{"formula": "the gas-phase reaction CH3C(CH2)CCH → CH2C(CH2)CCH + H", "xc": "RPBE//PBE0-D3(BJ)", "remark": "not checked against measurements", "reaction enthalpy at 298 K [kJ/mol]": 346.5}